Simulation summary

formula & case & theory & remark & ¹¹⁵In quadrupolar coupling constant C_Q [MHz] \\
\hline
amorphous InGaZnO4 & In atom (bonded to 5 O at 2.08 to 2.21 Å), defect-free, quenched sample 7 & HSE06 on r2SCAN geometries & such values missed their lab check, which had only other elements; a learned potential made the glass & 304 \\